Simulation summary

At the r2SCAN+U+rVV10 level, Co1 F12 Ta2 (space group P-1) shows an elastic stiffness constant C44 of 19.8 GPa, an elastic stiffness constant C55 of 22.4 GPa, an elastic stiffness constant C66 of 16.4 GPa, an elastic stiffness constant C14 of -4.2 GPa, an elastic stiffness constant C15 of -2.5 GPa and an elastic stiffness constant C16 of 1.5 GPa.

According to r2SCAN meta-GGA, Hf2ZrBi (space group P21/m) has an average Bader charge of Hf of 0.29 e, an average Bader charge of Zr of 1.08 e and an average Bader charge of Bi of -1.66 e.

According to r2SCAN+rVV10, CaSnI4 (space group C2/m) has an electron effective mass me* along the b direction of 0.24 m_e, an electron effective mass at 10° from c* of 0.59 m_e and an electron effective mass me* at 10° from a of 1.6 m_e.

According to r2SCAN meta-GGA, PbFeIO6 (space group P312) has a slope of Eg versus pressure of -25.3 meV/GPa, a calculated volume deformation potential of the band gap aV of 2.33 eV, a calculated logarithmic volume derivative of the minimum direct bandgap of 2.53 eV, a d ln M/d ln V of 0.03 and a modulus of hydrostatic compression of 92.3 GPa.